Calculations on C11b HfPd<sub>2</sub> (start: r²SCAN) with G₀W₀@r²SCAN yield a quasiparticle renormalization factor Z at E<sub>F</sub> from G₀W₀ on top of r²SCAN of 0.73, a quasiparticle band narrowing at the Fermi energy (G₀W₀ on top of r²SCAN) of 1 % and an occupied band width W<sub>occ</sub> (G0W0 starting from r²SCAN) of 7.69 eV.
With G₀W₀@r²SCAN, we obtain for BaSrHfNbO<sub>6</sub> (#216) (start: r²SCAN) a quasiparticle renormalization factor Z at E<sub>F</sub> from G₀W₀ on top of r²SCAN of 0.587, a quasiparticle band narrowing at the Fermi energy (G₀W₀ on top of r²SCAN) of 9 % and an occupied band width W<sub>occ</sub> (G0W0 starting from r²SCAN) of 0.57 eV.
Calculations on Nb<sub>4</sub>H<sub>3</sub>Se<sub>2</sub>S<sub>6</sub> (#194) (start: r²SCAN) with G₀W₀@r²SCAN yield a quasiparticle renormalization factor Z at E<sub>F</sub> from G₀W₀ on top of r²SCAN of 0.682, a quasiparticle band narrowing at the Fermi energy (G₀W₀ on top of r²SCAN) of -20 % and an occupied band width W<sub>occ</sub> (G0W0 starting from r²SCAN) of 5.78 eV.
With G₀W₀@r²SCAN, we obtain for Sc<sub>2</sub>NiSi (#38) (start: r²SCAN) a quasiparticle renormalization factor Z at E<sub>F</sub> from G₀W₀ on top of r²SCAN of 0.66, a quasiparticle band narrowing at the Fermi energy (G₀W₀ on top of r²SCAN) of 1 % and an occupied band width W<sub>occ</sub> (G0W0 starting from r²SCAN) of 5.62 eV.
Calculations on Sr<sub>3</sub>Mg<sub>2</sub>In (#164) (start: r²SCAN) with G₀W₀@r²SCAN yield a quasiparticle renormalization factor Z at E<sub>F</sub> from G₀W₀ on top of r²SCAN of 0.68, a quasiparticle band narrowing at the Fermi energy (G₀W₀ on top of r²SCAN) of 4 % and an occupied band width W<sub>occ</sub> (G0W0 starting from r²SCAN) of 4.27 eV.
Calculations on KPd<sub>6</sub>Se<sub>2</sub> (#123) (start: r²SCAN) with G₀W₀@r²SCAN yield a quasiparticle renormalization factor Z at E<sub>F</sub> from G₀W₀ on top of r²SCAN of 0.64, a quasiparticle band narrowing at the Fermi energy (G₀W₀ on top of r²SCAN) of 13 % and an occupied band width W<sub>occ</sub> (G0W0 starting from r²SCAN) of 6.97 eV.
Calculations on BaSrZrNbO<sub>6</sub> (#99) (start: r²SCAN) with G₀W₀@r²SCAN yield a quasiparticle renormalization factor Z at E<sub>F</sub> from G₀W₀ on top of r²SCAN of 0.594, a quasiparticle band narrowing at the Fermi energy (G₀W₀ on top of r²SCAN) of 5 % and an occupied band width W<sub>occ</sub> (G0W0 starting from r²SCAN) of 1.28 eV.
Calculations on NiCu2Zn (P4/mmm) (start: r²SCAN) with G₀W₀@r²SCAN yield a quasiparticle renormalization factor Z at E<sub>F</sub> from G₀W₀ on top of r²SCAN of 0.66, a quasiparticle band narrowing at the Fermi energy (G₀W₀ on top of r²SCAN) of 23 % and an occupied band width W<sub>occ</sub> (G0W0 starting from r²SCAN) of 10.65 eV.